DFT results

LAK on r2SCAN geometries predicts that an O atom (bonded to 1 In and 2 Ga at 1.81 to 2.23 Å) in InGaZnO4 in a low-density amorphous state at 5.24 g/cm³ (quenched structure 3, no defects) (remark: such values missed their lab check; a learned potential made the glass) has a ¹⁷O quadrupole coupling constant (C_Q) of 4.84 MHz.